Task: estimate the r²SCAN result for an O atom (bonded to 1 In and 2 Ga; to 1 In and 3 Ga without the defect; 1.78 Å from the defect) at an O vacancy (charge +2; the missing O was bonded to 2 Ga and 1 Zn; nearest metals Ga at 2.3 Å, Zn at 2.4 Å, Ga at 2.4 Å, Ga at 3.1 Å and In at 3.5 Å) in amorphous InGaZnO4 (remark: such values missed their lab check; a learned potential made the glass).
Answer: C_Q(¹⁷O) -4.75 MHz and quadrupolar asymmetry parameter η_Q 0.86